| compound | case | theory | remark | Arrhenius activation energy for product desorption into the gas phase at 250 °C [eV] | log10 k_des (k_des in s⁻¹) for the gaseous product at 250 °C |
|---|---|---|---|---|---|
| amorphous Si₃N₄ with 4.3 NH₂ and 4.3 NH per 100 Å² of surface | reaction N-H* + RuCpEt(CO)2 → N-RuEt(CO)2* + CpH (RuCpEt(CO)2 = dicarbonyl(cyclopentadienyl)(ethyl)ruthenium), A = 1.16 nm², P = 10 Pa | transition-state theory on HSE06-D3(BJ)//r2SCAN+rVV10 | not checked against measurements; its edge-sharing tetrahedra may be unusually reactive; one patch of a glass that a learned potential made; the slab has a lower form | 0.58 | 11.4 |